DFT results

Task: estimate the r2SCAN+rVV10 result for V5Mn4Cu (No. 123) (under 9 GPa pressure).
Answer: density of states within about 0.2 eV of the Fermi level 0.498 states/eV per atom

Q: What does PET-OMAD-S (machine-learned potential) give for Na3Zn (No. 225) (remark: without LO-TO splitting)?
A: The highest zone-center phonon frequency is 150 cm-1.